{"formula": "Gd0.25La1.75Sn2O7", "sg": "Fd-3m", "case": "randomly substituted solid solution", "xc": "r²SCAN", "ΔE_f [eV per atom]": -2.81}